Simulation summary

Task: estimate the PBE+U result for tetragonal MnCrSbO6 (P42nm).
Answer: net magnetization 0.00 Bohr magnetons per atom

Q: What does GGA-PBEsol give for LaTa3O9 (C2/m) (remark: doubtful)?
A: The effective mass of electrons is 0.46 m_e.

Task: estimate the GFN1-xTB (tight binding) result for tetragonal SnSi3Ge4 (P-4m2) (-0.8% [001] uniaxial strain) (remark: doubtful: the gap is so narrow that the bands may be inverted).
Answer: directional harmonic mean hole mass ⟨1/m_h*⟩⁻¹ 0.130 m_e

Q: What does GGA-PBEsol give for tetragonal VZnSrO4 (I4mm)?
A: The DOS near E_F (about ±0.2 eV) is 0.496 states/eV per atom, the electron spin polarization in an energy window around E_F is 72.60 % and the maximum site-projected spin moment is 0.609 μ_B.